Computed values

Compound & System & Theory & Remark & Result \\
\hline
OH⁻-mediated Si–N bond breaking in the Si(NHSiH$_3$)$_2$(NH$_2$)-NHSiH$_3$ cluster model of silicon nitride in water & explicit solvation by 3 further H2O, 1 mol dm⁻³ etchant, by an associative mechanism & r2SCAN-D4/SMD//B3LYP-D4 & this method missed its lab check; ωB97M-V's Si-N barriers are far below those from measured etch rates & largest free energy barrier at 25 °C measured from the reactants or any preceding minimum 50.4 kJ mol⁻¹; log10 of the Eyring rate constant per bond (s⁻¹) at 25 °C and 1 M etchant 4.0 \\
OH⁻-induced Si–C bond scission in Si(OSiH$_3$)$_3$–CH$_3$ (low-k OSG cluster model) in aqueous solution & explicit solvation by 3 further H2O, 1 mol dm⁻³ etchant, by an associative mechanism & DLPNO-CCSD(T)/CBS//B3LYP-D4 plus ωB97M-V/SMD solvation & this method missed its lab check; B3LYP-D4 and ωB97M-V disagree, so the saddle may be misplaced & largest free energy barrier at 25 °C measured from the reactants or any preceding minimum 139.7 kJ mol⁻¹; log10 of the Eyring rate constant per bond (s⁻¹) at 25 °C and 1 M etchant -11.7 \\
aqueous oxidation of the Si-Sb bond of SiH2(OH)-SbH2 (a cluster model of antimony-doped silicon) by H2O2 & 1 M etchant plus 3 more explicit water molecules, one-step oxidation channel, not the lowest channel identified & ωB97M-V/SMD//B3LYP-D4 & this method missed its lab check & largest free energy barrier at 25 °C measured from the reactants or any preceding minimum 99.8 kJ mol⁻¹ \\
reaction of H$_3$O⁺(aq) with the GaP model cluster GaCl$_2$(H$_2$O)-PH$_2$ that hydrolyzes the Ga–P bond & hydrolysis in 1 M etchant with 3 extra explicit solvent waters & LC-ωPBE-D3(BJ)/SMD//B3LYP-D4 & this method missed its lab check; the metal has fewer neighbors than in many solids, so may react far more easily than its film; the metal may hold too few waters; ωB97M-V's barriers on metals are below measured ones & largest free energy barrier at 25 °C measured from the reactants or any preceding minimum 47.1 kJ mol⁻¹; log10 of the Eyring rate constant per bond (s⁻¹) at 25 °C and 1 M etchant 4.5 \\
aqueous cleavage of the Hf-N bond of Hf(NH2)3-NHHf(NH2)3 (a cluster model of a nitrogen-rich nitride of Hf) by OH⁻ & hydrolysis in 1 M etchant with 3 extra explicit solvent waters & PBE0-D3(BJ)/SMD//B3LYP-D4 & this method missed its lab check; the metal has fewer neighbors than in many solids, so may react far more easily than its film; the metal may hold too few waters; ωB97M-V's barriers on metals are below measured ones; forms with a further bridge, which can be much lower, were left out & largest free energy barrier at 25 °C measured from the reactants or any preceding minimum 45.4 kJ mol⁻¹; log10 of the Eyring rate constant per bond (s⁻¹) at 25 °C and 1 M etchant 4.8 \\
aqueous cleavage of the Si-N bond of Si(NHSiH3)3-NH2 (a cluster model of silicon nitride) by water (helped by acetic acid) & plus 3 explicit H2O, etchant conc. 1 M, proceeding associatively on a path other than the lowest found & PBE0-D3(BJ)/SMD//B3LYP-D4 & this method missed its lab check; ωB97M-V's Si-N barriers are far below those from measured etch rates & largest free energy barrier at 25 °C measured from the reactants or any preceding minimum 40.6 kJ mol⁻¹ \\
aqueous Si-N bond rupture in the Si(OSiH$_3$)$_2$(OH)-NHSiH$_3$ cluster model of Si oxynitride with HF as the etching species & explicit solvation by 3 further H2O, 1 mol dm⁻³ etchant, by an associative mechanism & ωB97M-V/SMD//B3LYP-D4 & this method missed its lab check; ωB97M-V's Si-N barriers are far below those from measured etch rates & largest free energy barrier at 25 °C measured from the reactants or any preceding minimum 54.0 kJ mol⁻¹; log10 of the Eyring rate constant per bond (s⁻¹) at 25 °C and 1 M etchant 3.3; per-bond log_10(k$_{TST}$/L mol⁻¹ s⁻¹) at 25 °C in the dilute limit 3.3 \\
Si–O bond cleavage in Si(OSiH$_3$)$_2$(OH)-OSiH$_3$ (a cluster model of SiO$_2$) by OH⁻ in aqueous solution & explicit solvation by 3 further H2O, 1 mol dm⁻³ etchant, by an associative mechanism & PBE0-D3(BJ)/SMD//B3LYP-D4 & this method missed its lab check & largest free energy barrier at 25 °C measured from the reactants or any preceding minimum 75.4 kJ mol⁻¹; log10 of the Eyring rate constant per bond (s⁻¹) at 25 °C and 1 M etchant -0.4 \\
aqueous wet-etch step in which water, with help from NH$_3$, breaks the Si-O bond of the low-k OSG model Si(CH$_3$)(OH)$_2$-OSiH$_3$ & explicit solvation by 3 further H2O, 1 mol dm⁻³ etchant, by an associative mechanism & LC-ωPBE-D3(BJ)/SMD//B3LYP-D4 & this method missed its lab check & largest free energy barrier at 25 °C measured from the reactants or any preceding minimum 70.5 kJ mol⁻¹; log10 of the Eyring rate constant per bond (s⁻¹) at 25 °C and 1 M etchant 0.4 \\
hydrolysis of the Si–Ge bond in the SiGe cluster model Si(SiH$_3$)$_2$(OH)-GeH$_3$ by H2O in aqueous solution & extra explicit H2O: 3, medium: pure water, mechanism: direct with no adduct & LC-ωPBE-D3(BJ)/SMD//B3LYP-D4 & this method missed its lab check; ωB97M-V's barriers for Ge and SiGe are far above those from measured etch rates & largest free energy barrier at 25 °C measured from the reactants or any preceding minimum 91.4 kJ mol⁻¹; lg(k/s⁻¹) per bond from Eyring theory in pure H2O at 25 °C -3.2 \\
Ge–O bond cleavage in GeH$_3$-OH by F⁻ in aqueous solution & explicit solvation by 3 further H2O, 1 mol dm⁻³ etchant, by an associative mechanism & ωB97M-V/C-PCM//B3LYP-D4 & this method missed its lab check; rough, as its top isn't a saddle & largest free energy barrier at 25 °C measured from the reactants or any preceding minimum 87.4 kJ mol⁻¹; log10 of the Eyring rate constant per bond (s⁻¹) at 25 °C and 1 M etchant -2.5 \\
aqueous cleavage of the Si-N bond of Si(OSi(OH)3)(OH)2-NHSiH3 (a cluster model of nitride with silica on it) by water (helped by H3PO4) & plus 3 explicit H2O, etchant conc. 1 M, proceeding associatively on a path other than the lowest found & PBE0-D3(BJ)/SMD//B3LYP-D4 & this method missed its lab check; ωB97M-V's Si-N barriers are far below those from measured etch rates & largest free energy barrier at 25 °C measured from the reactants or any preceding minimum 35.5 kJ mol⁻¹ \\
Si–O bond cleavage in Si(OSiH$_3$)$_2$Cl-OSiH$_3$ (a cluster model of SiO$_2$) by HF$_2$⁻ in aqueous solution & explicit solvation by 3 further H2O, 1 mol dm⁻³ etchant, by an associative mechanism & LC-ωPBE-D3(BJ)/SMD//B3LYP-D4 & this method missed its lab check & largest free energy barrier at 25 °C measured from the reactants or any preceding minimum 53.5 kJ mol⁻¹; log10 of the Eyring rate constant per bond (s⁻¹) at 25 °C and 1 M etchant 3.4 \\
hydrolytic Si–N scission mediated by aqueous H$_3$PO$_4$ in a Si(NH$_2$)F$_2$-NHSiH$_3$ cluster representing silicon nitride & plus 3 explicit H2O, etchant conc. 1 M, proceeding associatively on a path other than the lowest found & r2SCAN-D4/SMD//B3LYP-D4 & this method missed its lab check; ωB97M-V's Si-N barriers are far below those from measured etch rates & largest free energy barrier at 25 °C measured from the reactants or any preceding minimum 46.9 kJ mol⁻¹ \\
the aqueous oxidation of the Ge-Si bond of GeH2(SiH3)-SiH3 (a cluster model of SiGe) by H2O2 with NH3 & 3 further explicit waters, etchant at 1 mol/L, its parts already together, an alternative to the lowest path found, multistep oxidation & r2SCAN-D4/SMD//B3LYP-D4 & this method missed its lab check; ωB97M-V's barriers for Ge and SiGe are far above those from measured etch rates & largest free energy barrier at 25 °C measured from the reactants or any preceding minimum 52.9 kJ mol⁻¹ \\
scission of the Si–N bond in a corner Si(NH$_2$)-NH moiety of the Si$_4$(NH)$_6$ cage, a molecular model of silicon nitride with H substituents at the remaining corners, by H$_3$PO$_4$ in an aqueous medium & reactants plus 3 explicit H2O, etchant conc. 1 M, direct non-adduct route & ωB97M-V/SMD//B3LYP-D4 & this method missed its lab check; ωB97M-V's Si-N barriers are far below those from measured etch rates & largest free energy barrier at 25 °C measured from the reactants or any preceding minimum 17.0 kJ mol⁻¹; log10 of the Eyring rate constant per bond (s⁻¹) at 25 °C and 1 M etchant 9.8 \\